First-principles data

| compound | symmetry | functional | rigidity modulus [GPa] | elastic modulus [GPa] | Poisson ratio | density ρ [g/cm³] | bulk modulus (K) [GPa] | A_U |
|---|---|---|---|---|---|---|---|---|
| Li3AlMo2O6(AsO4)2 | #2 | r2SCAN meta-GGA | 48.4 | 122 | 0.26 | 4.16 | 79.8 | 0.61 |